r²SCAN predicts that the (001) surface plane of Ti-Ir-Pt-Al compound TiIrPtAl (No. 119) (terminated by half a plane of IrPt, with TiAl beneath) has an electron work function of 4.42 eV.
r²SCAN predicts that the (11-20) surface plane of Ti-Ir-Pt-In compound Ti3IrPtIn3 (No. 174) (terminated by half a plane of In, with IrPt beneath) has an electron work function of 4.70 eV.